Compound & Space group & Method & HSE06 refractive index & Δn (HSE06) & experiment \\
\hline
K2GeF6 & P-3m1 & HSE06, on the structure from r2SCAN+rVV10, of the electrons alone, at long wavelengths & 1.420 & 0.011 & refractive index = 1.381 (single crystal, at 589 nm, along c) \\
trigonal Li$_2$SiF$_6$ (lithium hexafluorosilicate) & P321, trigonal & HSE06, on the structure from r2SCAN+rVV10, of the electrons alone, at long wavelengths & 1.385 & 0.007 & - \\